First-principles data

| Compound | Symmetry | Method | net spin moment [Bohr magnetons per atom] |
|---|---|---|---|
| TlYO<sub>2</sub>Br<sub>2</sub> | No. 71 | r²SCAN+rVV10 | 0.00 |